Simulation summary

According to HSE06 on r²SCAN geometries, a Zn atom (bonded to 5 O; to 4 O without the defect; 3.69 Å from the defect) at an O vacancy (charge 0; the missing O was bonded to 1 In, 1 Ga and 2 Zn; nearest metals Zn at 1.7 Å, Zn at 1.7 Å, Ga at 1.7 Å, In at 2.4 Å and In at 3.4 Å) in a-InGaZnO4 (cooling rate 270 K/ps) (remark: such values missed their lab check; a learned potential made the glass; includes a lasting rearrangement of the glass) has a C_Q(⁶⁷Zn) of -36.2 MHz.